PBEsol predicts that Nb6CN2 [P-31m, No. 162] (P-31m-type order, 33% pairs of dissimilar atoms) has a volume of 13.3 Å³/atom.
SCAN predicts that ZrWN [Cm, No. 8] has a density of states within about 0.2 eV of the Fermi level of 0.325 states/eV per atom.
PBE gives Ca2TiSnO6 [Pmm2] a density of 4.382 g/cm³, a mean distance to the nearest neighbour of 2.027 Å, a lattice constant a of 3.952 Å, a lattice constant b of 7.864 Å, a lattice constant c of 4.180 Å and a mean distance from the Ca site to its 12 nearest neighbours of 2.857 Å.
PBE+D3(BJ) predicts that Al4Te2SeS [P3m1, No. 156] (-0.8% (0001) biaxial strain) has a lattice constant a of 3.829 Å, a lattice constant c of 16.55 Å, a density of 3.747 g/cm³, a mean distance to the nearest neighbour of 2.510 Å, a shortest distance from Se to its first shell of neighbours of 2.481 Å and a longest distance from Se to its first shell of neighbours of 2.481 Å.
When In (face-centred tetragonal, I4/mmm) is measured, the density is 7.29 g/cm³ (293 K, X-ray diffraction). PBE predicts that bcc In has a density of 6.834 g/cm³, a mean distance to the nearest neighbour of 3.309 Å, a lattice constant a of 3.821 Å and a mean distance from the In site to its 8 nearest neighbours of 3.309 Å.
r2SCAN predicts that WMoO6 [Imma] (+1.5% biaxial strain in the (001) plane) has a longest distance from W to its first shell of neighbours of 1.921 Å and a strain normal to the (001) plane of -1.380 %.
PBE gives Cr12B3As2P4 [Pm, No. 6] a largest spin moment on one atom of 1.410 μB.
PET-MAD-S 1.6 (machine-learned potential) predicts that Hf3PtS8 [R-3m, No. 166] has a shear modulus (Hill average) of 27.23 GPa, a Young's modulus (Hill average) of 68.32 GPa, an elastic constant C11 of 90.15 GPa, an elastic constant C12 of 26.13 GPa, an elastic constant C13 of 21.48 GPa and an elastic constant C33 of 99.28 GPa.